## orthorhombic Rb2HfS3 (#63), gap: G0W0
the Bethe-Salpeter equation (on r2SCAN's bands) results
BSE binding energy of the lowest singlet exciton: 0.681 eV
energy of the first bright exciton relative to the lowest singlet: 0.000 meV
offset above S1 of the lowest singlet exciton that is not optically dark: 0.000 meV
total oscillator strength of the first bright excitonic transition: 0.77 per nm³
f_osc (first bright exciton, optimal polarization): 2.3 per nm³
E(S1) − E(T1): 83.0 meV

## ilmenite-type ZnTiO3 (R-3)
the Bethe-Salpeter equation (on r2SCAN's bands) results
BSE binding energy of the lowest singlet exciton: 0.549 eV
first bright exciton energy above S1: 24 meV
offset above S1 of the lowest singlet exciton that is not optically dark: 24 meV
total oscillator strength of the first bright excitonic transition: 0.12 per nm³
f_osc (first bright exciton, optimal polarization): 0.2 per nm³
E(S1) − E(T1): 119.8 meV

## Hg3ScOF7 (P3m1)
the Bethe-Salpeter equation (on r2SCAN's bands) results
BSE binding energy of the lowest singlet exciton: 0.773 eV
first bright exciton energy above S1: 0.000 meV
total oscillator strength of the first bright excitonic transition: 0.62 per nm³
f_osc (first bright exciton, optimal polarization): 0.9 per nm³
E(S1) − E(T1): 319.9 meV

## triclinic GaNbOCl5 (#2)
the Bethe-Salpeter equation (on r2SCAN's bands) results
BSE binding energy of the lowest singlet exciton: 2.022 eV
E(S1) − E(T1): 515.2 meV

## trigonal K2Sn2Si2O7 (#164)
the Bethe-Salpeter equation (on r2SCAN's bands) results
BSE binding energy of the lowest singlet exciton: 0.875 eV
first bright exciton energy above S1: 0.000 meV
offset above S1 of the lowest singlet exciton that is not optically dark: 0.000 meV
total oscillator strength of the first bright excitonic transition: 8.22 per nm³
f_osc (first bright exciton, optimal polarization): 12.3 per nm³
E(S1) − E(T1): 617.9 meV

## tetragonal Ba3Cu2S2F4 (#139)
the Bethe-Salpeter equation (on r2SCAN's bands) results
BSE binding energy of the lowest singlet exciton: 0.401 eV
E(S1) − E(T1): 38.7 meV

## rhombohedral Mg2RuH6 (#148), gap: HSE06
the Bethe-Salpeter equation (on r2SCAN's bands) results
BSE binding energy of the lowest singlet exciton: 0.662 eV
E(S1) − E(T1): 183.1 meV

## hexagonal K3Ta3O6(BO3)2 (#189)
the Bethe-Salpeter equation (on r2SCAN's bands) results
BSE binding energy of the lowest singlet exciton: 0.448 eV
offset above S1 of the lowest singlet exciton that is not optically dark: 0.000 meV
E(S1) − E(T1): 7.3 meV